Simulation summary

Tc in the Ag matrix
functional: DFT-r2SCAN
slope of SFE versus solute concentration: 1.874 mJ/m² per at.%
stacking fault energy of the pure metal: 18.212 mJ/m²
volume increase per atom of solute in solid solution: -0.442 Å3

Sr in the Ag matrix
functional: DFT-r2SCAN
slope of SFE versus solute concentration: -1.800 mJ/m² per at.%
stacking fault energy of the pure metal: 18.212 mJ/m²
volume increase per atom of solute in solid solution: 18.177 Å3

Sr in Cu
functional: DFT-r2SCAN
slope of SFE versus solute concentration: -5.458 mJ/m² per at.%
stacking fault energy of the pure metal: 51.074 mJ/m²
volume increase per atom of solute in solid solution: 20.600 Å3

Ta in Cu
functional: DFT-r2SCAN
slope of SFE versus solute concentration: -0.376 mJ/m² per at.%
stacking fault energy of the pure metal: 51.074 mJ/m²
volume increase per atom of solute in solid solution: 7.861 Å3

Cu in the Au matrix
functional: DFT-r2SCAN
slope of SFE versus solute concentration: 1.698 mJ/m² per at.%
stacking fault energy of the pure metal: 32.428 mJ/m²
volume increase per atom of solute in solid solution: -5.106 Å3

Ba in Ru
functional: DFT-r2SCAN
slope of SFE versus solute concentration: -57.818 mJ/m² per at.%
stacking fault energy of the pure metal: 702.062 mJ/m²
volume increase per atom of solute in solid solution: 12.670 Å3

As in Ti
functional: DFT-r2SCAN
slope of SFE versus solute concentration: -34.323 mJ/m² per at.%
stacking fault energy of the pure metal: 349.498 mJ/m²
volume increase per atom of solute in solid solution: -5.699 Å3

Ba in the Cu matrix
functional: DFT-r2SCAN
slope of SFE versus solute concentration: -7.205 mJ/m² per at.%
stacking fault energy of the pure metal: 51.074 mJ/m²
volume increase per atom of solute in solid solution: 25.429 Å3

Mo in the Au matrix
functional: DFT-r2SCAN
slope of SFE versus solute concentration: 3.223 mJ/m² per at.%
stacking fault energy of the pure metal: 32.428 mJ/m²
volume increase per atom of solute in solid solution: 0.105 Å3

Sn in the Ag matrix
functional: DFT-r2SCAN
slope of SFE versus solute concentration: -1.361 mJ/m² per at.%
stacking fault energy of the pure metal: 18.212 mJ/m²
volume increase per atom of solute in solid solution: 5.849 Å3

Tc in the Ru matrix
functional: DFT-r2SCAN
slope of SFE versus solute concentration: 0.334 mJ/m² per at.%
stacking fault energy of the pure metal: 702.062 mJ/m²
volume increase per atom of solute in solid solution: 0.577 Å3

Ir in the Cu matrix
functional: DFT-r2SCAN
slope of SFE versus solute concentration: 2.669 mJ/m² per at.%
stacking fault energy of the pure metal: 51.074 mJ/m²
volume increase per atom of solute in solid solution: 3.794 Å3